DFT results

formula, system, functional, remark, result
"loss of one H atom from adsorbed CH3CH to the surface, forming CH2CH* and H*, on Si-terminated CoSi2(111)", -, optB88-vdW//rev-vdW-DF2, not checked against measurements, reaction energy (each species adsorbed separately) 0.10 eV
reaction NbH3Cp2* → NbH3(Cp)* + (Cp)* on Si-terminated NbSi2(10-12), -, r2SCAN+rVV10//rev-vdW-DF2, this method puts whole depositions too far uphill; the surface itself rearranges, reaction energy (each species adsorbed separately) -1.52 eV
surface reaction cyclo[CH2CH2CH2CH2CH](ads) → cyclo[CH2CH2CH2CHCH](ads) + H(ads) on ScSi(010) with Sc/Si termination (cell with c < a < b), -, r2SCAN+rVV10//rev-vdW-DF2, not checked against measurements; the program warned about an electronic state, reaction energy (each species adsorbed separately) 0.41 eV
amorphous SiO2 film surface with an areal OH density of 4.1/nm², "reaction O-[C6H15Si]* + Ru(EtCp)2 → O-Ru(EtCp)* + [C6H15Si]EtCp (Ru(EtCp)2 = bis(ethylcyclopentadienyl)ruthenium) at a full inhibitor layer of butyl(dimethylamino)dimethylsilane (bound by SiMe2(nBu)(NMe2) + H* → SiC6H15* + C2H7N; 2.1 per nm²), less one molecule per cell,, 1.45 nm² cell", rev-vdW-DF2//r2SCAN+rVV10, not checked against measurements; one patch of a glass that a learned potential made; the slab has a lower form, reaction energy (from the separated reactants to the adsorbed products) 2.33 eV; reaction energy (from the separated reactants to the separated products) 3.36 eV
the reaction CH3Cl* → CH3* + Cl* on N-terminated ε-TaN(10-11), -, r2SCAN+rVV10//rev-vdW-DF2, not checked against measurements, reaction energy (each species adsorbed separately) -2.76 eV
bare W(110), "reaction WCl5 → WCl5* (between the inhibitors) at a full inhibitor layer of butanethiol (bound by BuSH → C4H9* + S* + ½ H2; 2.7 per nm²), 1.48 nm² cell", rev-vdW-DF2//r2SCAN+rVV10, "not checked against measurements; the inhibitors move aside, over an unknown barrier", reaction energy (from the separated reactants to the adsorbed products) -2.22 eV
reaction SiBr4* → SiBr3* + Br* on Si-terminated ZrSi2(021) (axes c < a < b), -, rev-vdW-DF2, not checked against measurements, reaction energy (each species adsorbed separately) -1.89 eV
Cu(111) (clean surface), "reaction [C2F3O2]* + Ru(tmm)(CO)3 → [C2F3O2]Ru(tmm)(CO)2* + CO (Ru(tmm)(CO)3 = tricarbonyl(trimethylenemethane)ruthenium) at a full inhibitor layer of CF3COOH (bound by CF3COOH → C2O2F3* + ½ H2; 6.1 per nm²), less one molecule per cell,, 1.48 nm² cell", optB88-vdW//r2SCAN+rVV10, not checked against measurements, reaction energy (from the separated reactants to the adsorbed products) 1.58 eV; reaction energy (from the separated reactants to the separated products) 1.62 eV
4H-SiC(0001) surface with one OH group bonded to each topmost Si, "reaction O-H* + MoO2Cl2 → O-MoOCl2(OH)*, 0.98 nm² cell", rev-vdW-DF2//r2SCAN+rVV10, not checked against measurements; on the hexagonally stacked one of this polytype's two terraces, reaction energy (from the separated reactants to the adsorbed products) -0.04 eV
reaction Mo(Cp)* + O* → Mo(cyclo[CCHCHCHCH])* + OH* on Mo(110), -, r2SCAN+rVV10//rev-vdW-DF2, this method puts whole depositions too far uphill, reaction energy (each species adsorbed separately) 0.82 eV
surface reaction HCHO_ads → HCO_ads + H_ads on single-crystal Ir(211), -, r2SCAN+rVV10//rev-vdW-DF2, not checked against measurements, reaction energy (each species adsorbed separately) -0.77 eV
"loss of one F atom from adsorbed MoF6 to the surface, forming MoF5* and F*, on Si-terminated MoSi2(112) in the tetragonal phase", -, RPBE//rev-vdW-DF2, this method puts whole depositions too far uphill, reaction energy (each species adsorbed separately) -0.88 eV
reaction Cu(Me-amd)* + H* → Cu* + HMe-amd* on Al-terminated θ-CuAl2(001), "HMe-amd: N,N'-dimethylacetamidine, Me-amd: N,N'-dimethylacetamidinate", r2SCAN+rVV10//rev-vdW-DF2, this method puts whole depositions too far uphill; the surface itself rearranges, reaction energy (each species adsorbed separately) -0.40 eV
CHNH* → CH* + NH* on Ni(111), -, optB88-vdW//rev-vdW-DF2, not checked against measurements, reaction energy (each species adsorbed separately) -0.46 eV
elementary step Rh(CH2CHCH2)* + * → Rh* + CH2CHCH2* on Rh(211), -, rev-vdW-DF2, this method puts whole depositions too far uphill, reaction energy (each species adsorbed separately) -0.13 eV
"(OH + H)/Si(100)-(2×1) (1 OH and 1 H per dimer, all OH on the same side of the row)", "reaction O-H* + SiMe3(NMe2) → O-SiMe3* + HNMe2 (SiMe3(NMe2) = (dimethylamino)trimethylsilane), 1.18 nm² cell", r2SCAN+rVV10, not checked against measurements, reaction energy (from the separated reactants to the adsorbed products) -1.27 eV; reaction energy (from the separated reactants to the separated products) -0.95 eV; desorption energy of the gaseous product 0.32 eV